rhombohedral Al₄P₂AsSb (#160), under biaxial strain of +1.5% in the (0001) plane
functional: r²SCAN
wavenumber of the lowest-lying optical phonon at the Brillouin zone centre (negative if imaginary): 56.73 cm⁻¹
average lattice thermal conductivity at room temperature: 30.26 W/m-K
lattice thermal conductivity κ_⊥ (normal to c) at room temperature: 38.44 W/m-K
orientation-averaged phonon thermal conductivity at room temperature for isotopically pure material: 30.53 W/m-K

tetragonal InGaAl₂Sb₄ (#111)
functional: PET-OMat-S+D3(BJ) (machine-learned potential)
E_form: 0.0 eV per atom